subsurface interstitial Cl under the Rh(111) surface, 1.8 Cl atoms/nm², most stable site 2.15 to 4.3 Å deep; RPBE on rescaled rev-vdW-DF2 geometries (remark: the same calculation in rev-vdW-DF2 missed its lab check on pure metals; metastable, as a structure with a displaced host atom lies over 1 eV lower); Cl absorption energy relative to gas-phase HCl − ½ H2 (negative = exothermic) 6.39 eV; E_rel with respect to Cl_ads 7.19 eV
HCOOH(a) → COOH(a) + H(a) on Ir(111) precovered with 1.9 hexafluoroacetylacetonato ligands/nm², 1.61 nm² cell, hfac: hexafluoroacetylacetonate; harmonic transition-state theory on RPBE//rev-vdW-DF2 (remark: any barrier to entering the layer is left out); log10 of the reactive sticking coefficient at 300 °C, neglecting site blocking by the layer -13.4
amorphous indium gallium oxide with an atomic In:Ga ratio of 1:2, O atom (neighbours Ga at 1.86 Å (which has 4 O), In at 2.02 Å (4 O), In at 2.34 Å (5 O); 1.7 Å from the defect) at an O vacancy (charge +2; the missing O was bonded to 2 In and 1 Ga; nearest metals In at 1.6 Å, Ga at 2.6 Å, In at 2.6 Å, Ga at 3.1 Å and Ga at 3.6 Å); r²SCAN with half a core hole (remark: such values missed their lab check; a learned potential made the glass; includes a lasting rearrangement of the glass); O K-edge onset energy relative to that of the same atom in the defect-free cell 0.55 eV; shift of the intensity-weighted mean energy of the O K-edge absorption vs. the same atom with the defect absent 0.18 eV
Ge dangling bond backed by two Si and one Ge near the interface of SiO2 on relaxed Si0.5Ge0.5(001), 0.9 Å into the Si0.5Ge0.5 from interface 1, total charge 0, reaction: Ge• + H2S → Ge-SH + H; DFT (r2SCAN) (remark: one path at one site in one model; the released atom ends up bonded, not free; the top is that of the reactants' approach, before the bond breaks; r2SCAN's zero-point terms may not suit the hybrids; only H's modes are counted, with one too many at the saddle; not checked against measurements); ΔE_ZPE‡ (forward, H) 0.004 eV; ZPE correction to the forward barrier (D) 0.003 eV; zero-point vibrational energy correction to the reverse activation barrier, ordinary hydrogen (¹H) 0.066 eV; zero-point correction to the reverse barrier with deuterium 0.046 eV; ZPE(final state) − ZPE(initial state), H isotope -0.062 eV; zero-point energy contribution to ΔE of reaction, with deuterium -0.044 eV
amorphous In-Ga-Zn oxide (In:Ga:Zn = 1:3:2), O atom (neighbours Ga at 1.85 Å (which has 4 O), Ga at 1.88 Å (4 O), Zn at 1.96 Å (4 O); 3.54 Å from the defect) at an O vacancy (charge 0; the missing O was bonded to 1 Ga and 3 Zn; nearest metals Zn at 1.2 Å, Ga at 1.4 Å, Zn at 3.0 Å, Zn at 3.2 Å and Ga at 3.2 Å), 1 eV broadening, energy scale calibrated to ZnO's measured peak; LAK with a full core hole on r²SCAN geometries (remark: not checked against measurements; a learned potential made the glass; includes a lasting rearrangement of the glass); O K-edge absorption cross section at the 1st of 2 peaks 1.23 Mb; O K-edge XANES peak height (absolute cross section, 2nd of 2 peaks) 0.42 Mb
bilayer of PtSSe (S-Pt-Se from the bottom) sliding from AbC AbC to AbC BcA stacking, atomic planes listed from the bottom, A/B/C for anions and a/b/c for cations; r²SCAN+rVV10 (remark: not checked against measurements); energy barrier for sliding out of AbC BcA stacking 12.84 meV per unit cell; max. interlayer shear stress τ_max leaving AbC AbC stacking order 712 MPa
amorphous SiO2 with one OH group to six Si (modelled as Si36O75H6), one NO molecule, at one cell's bottleneck, in a ring of 7 Si and 7 O atoms, centred 2.02 Å from the nearest atom of the undisturbed glass, closest contact O to H 2.38 Å; rev-vdW-DF2 on r²SCAN+rVV10 geometries (remark: not checked against measurements; the glass is a bond-switching model; the search can miss sites where the gas takes an electron or reacts; the top is approximate, as no saddle converged); percolation barrier for permeation through the glass, measured from the free gas 0.85 eV; migration energy E_m (deepest site to the peak of the lowest-barrier path across the glass) 1.17 eV
wurtzite AlN (P63mc), Sb on N's site, net spin 1 μB at charge +1 and 0 μB at charge 0; DD-r²SCAN (remark: the carrier changes its orbital on the way; from an extrapolated curve; such barriers missed their lab check, and real ones can be far lower); classical thermal barrier for hole capture from the 1D configuration-coordinate model, starting charge state 0 1.03 eV
tantalum mononitride (TaN) (P-6m2), cleavage along a (10-10) plane doped with Mn at Ta sites, WC-type, Mn at 2.95 atoms/nm² (1 per 4 primitive cells of the plane), neutral cell, cleavage between planes 1.70 Å apart, N outermost on one fracture face and Ta on the other; RPBE on rescaled r²SCAN geometries (remark: not checked against measurements; may be of another magnetic state; the clean faces are a reconstruction, which may need heat to form); change in relaxed cleavage energy per manganese atom (energy of segregation from the crystal to the cleaved surface, negative means embrittlement) 0.03 eV; relative change in relaxed work of separation with respect to the pure crystal 0.5 %; ideal work of separation to form two relaxed surfaces 2.93 J/m^2
monoclinic ZrO2(-111) hydroxylated to 4.5 bridged OH groups/nm², C atom (bonded to H, 2 C and Ru, and to Zr of the surface) of intact adsorbed Ru(EtCp)2, surface coverage 0.75 nm⁻²; PBEsol ΔSCF on r²SCAN+rVV10 geometries (remark: not checked against measurements); core-level C 1s binding-energy shift (relative to C bonded to H, 2 C and Ru in gaseous Ru(EtCp)2, 1.43, 1.43 and 2.18 Å from its heavy neighbours) -0.73 eV
amorphous SiO2 terminated with free OH groups at 1.4 per nm², etch step (*O)2SiF2 + HF(g) + H2O(g) → (*O)SiF3 + *OH + H2O(g) (HF breaking the Si-O back bond, with H2O as the proton's relay; once the site has reacted with 1 HF), attack on the 1.61 Å bond of the Si with pre-reaction bonds to F (1.58, 1.58 Å) and O (1.59, 1.61 Å), in a cell of 1.45 nm²; r²SCAN+rVV10 (remark: not checked against measurements; one patch of a glass that a learned potential made; one site of one small amorphous model; other bonds change too; the surface is metastable, as it has a lower form); relative energy of the separated products (separated reactants = 0) -0.89 eV; desorption energy of the gas-phase product 0.61 eV
tungsten silicide (WSi2) (I4/mmm), P at a vacancy trap on the Si sublattice, P coordination: 5 W + 9 Si; DFT (r2SCAN); d_min(P-W) 2.56 Å; d_min(P-Si) 2.59 Å; distance from P to the nearest ideal Si lattice site (vacant) 0.03 Å
cleavage of the Si–Cl bond in the Si(SiH3)3–Cl cluster model of halogen-etched silicon by HF2⁻ in aqueous solution, 6 added explicit waters, c(etchant) = 1 mol/L, along the associative path; r²SCAN-D4/SMD//B3LYP-D4 (remark: this method missed its lab check; no saddle was found, so a constrained structure stands in for it); free energy of TS1 (Si–F formation with H transfer) relative to the isolated reactants at 25 °C 38.2 kJ/mol; ΔG(isolated reactants → transition state 2) for cleavage of the Si–Cl bond at 25 °C 1.2 kJ/mol
hexagonal lanthanum(III) oxide, interstitial H atom complexed with Ge at the La position, charge +1, spin 1/2, about Cs symmetry, nucleus: La with 7 O at 2.34 to 2.66 Å, 3.45 Å from the atom with the most spin; r²SCAN on HSE06 geometries (remark: this charge is never the stable one); spin density integrated over the atom's Voronoi cell 0.005 electrons
beta-Ga2O3 (C2/m), Li on Ga's site next to Ti on Ga's site, charge 0, spin 1/2, on the Ga site with 4 O at a mean 1.84 Å and the Ga site with 6 O at a mean 2.00 Å, about C1 symmetry, nucleus: O with 3 Ga at 1.85 to 2.00 Å, 2.51 Å from the atom with the most spin; hybrid DFT (HSE06); ¹⁷O A-tensor eigenvalue of smallest magnitude -9.81 MHz; ¹⁷O A-tensor eigenvalue of intermediate magnitude -9.89 MHz; principal component of A(¹⁷O) with the largest absolute value -76.2 MHz; core-polarisation term of the isotropic ¹⁷O HFCC 18.7 MHz
amorphous HfO2 on amorphous InGaZnO4, Hf atom (bonded to 6 O at 2.03 to 2.19 Å; 3.4 Å from the defect's centre; 0.1 Å into the amorphous InGaZnO4 from the interface) at an O vacancy with added H (charge +3; 2.7 Å into the amorphous HfO2 from the interface) in a stack; hybrid DFT (HSE06) (remark: one small model of the interface; includes a wider rearrangement of the stack; atoms move off their sites; the passivant doesn't stay bonded at the defect); hafnium partial atomic charge (IAO scheme, ground state) 1.60 e
4H-SiC (P63mc), As on Si's site next to B on C's site, in its lowest form at each charge; DFT (r2SCAN) (remark: not checked against measurements); relaxation volume at charge +1, Fermi level at the top of the valence band 6.7 Å³; defect relaxation volume in charge state +1 at E_F = E_CBM 7.1 Å³; biaxial strain coefficient of the formation energy ((001) plane, tensile strain positive) in charge state +1, Fermi energy at the valence-band maximum -176 meV/%; strain sensitivity of the defect formation energy under [100] uniaxial tensile stress, signed minimum over orientations (q = +1, Fermi level at VBM) -118 meV/%; max. dE_f/dε over orientations (uniaxial stress ∥ [100], tensile ε > 0, q = +1, E_F = E_VBM) -31 meV/%
gas-phase reaction [La(OMe)3]2 → 2 La(OMe)3; a collision-limit estimate on PBE0-D3(BJ) (remark: not checked against measurements); maximum possible log10 k∞ at 200 °C, k∞ in s⁻¹ -2.9; maximum possible log10 k∞ at 300 °C, k∞ in s⁻¹ 0.9
aqueous cleavage of the Si-O bond of Si(OH)3-OSi(CH3)3 (a cluster model of a silylated oxide or low-k film) by water, 3 additional explicit water molecules, pure water, associative mechanism; ωB97M-V/SMD//B3LYP-D4 (remark: this method missed its lab check); activation free energy at 25 °C (largest rise from the reactants or any earlier minimum) 99.0 kJ/mol; log10 of the pseudo-first-order Eyring rate constant per bond in s⁻¹ at 25 °C in pure water -4.5
amorphous indium zinc oxide with an atomic In:Zn ratio of 1:1, O atom (bonded to 2 In and 1 Zn; 3.57 Å from the defect) at an O vacancy holding one H (charge +1; as H on metal; the missing O was bonded to 2 In and 2 Zn; nearest metals Zn at 1.9 Å, In at 2.1 Å, In at 2.2 Å, Zn at 2.3 Å and Zn at 3.0 Å); LAK on r²SCAN geometries (remark: such values missed their lab check; a learned potential made the glass); C_Q(¹⁷O) 4.57 MHz
bare, unpassivated (110) GaAs, surface Ga atom (bonded to 3 As, and to C of the adsorbate; 0.3 Å below the adsorbate-free surface's top heavy atom) beside intact adsorbed MgCp2, surface coverage 0.74 nm⁻²; r²SCAN on r²SCAN+rVV10 geometries (remark: partly dissociated, with a bond stretched by over 18%); net Bader charge of the gallium atom in the ground state 0.83 e; final-state partial charge on Ga from Bader analysis, including the charge of the core hole 0.78 e
SiH3 adsorbed on Mo(321) precovered with 6.3 I per nm², 1.11 nm² cell; optB88-vdW//rev-vdW-DF2 (remark: the same calculation in rev-vdW-DF2 missed its lab check on clean surfaces); formation energy referenced to gas-phase SiH4 and H2 -1.30 eV; ΔΔE_ads vs. clean surface (positive = weaker binding) 0.95 eV
Y2O3(111) (bixbyite phase, fluorinated, 3.1 μ-F/nm²) + 0.5 adsorbed HF/nm², surface area of 1.94 nm² per cell; HSE06//r²SCAN+rVV10; E_vac(modified) − E_vac(unmodified), each relative to the potential deep in the slab -0.32 eV
h-BN (P63/mmc), B on N's site next to a vacancy of N, at the measured lattice, charge 0, spin 1/2, about Cs symmetry, nucleus: B with 2 N at 1.43 to 1.46 Å, 3.56 Å from the atom with the most spin; PBEsol on HSE06 geometries; isotropic ¹¹B hyperfine coupling constant -6.71 MHz; b(¹¹B) (A∥ = a + 2b) 1.61 MHz; boron-11 quadrupole coupling constant (QCC) 3.31 MHz; spin density integrated over the atom's Voronoi cell 0.026 electrons